Simulation summary

At the r2SCAN+rVV10 level, ThNBr (space group P4/nmm) shows an average phonon frequency of the Th atoms of 124 cm^-1, an average phonon frequency of the N atoms of 479 cm^-1 and an average phonon frequency of the Br atoms of 107 cm^-1. At the r2SCAN+rVV10 level, BaSe2 (space group C2/c) shows an average phonon frequency of the Ba atoms of 86 cm^-1 and an average phonon frequency of the Se atoms of 118 cm^-1.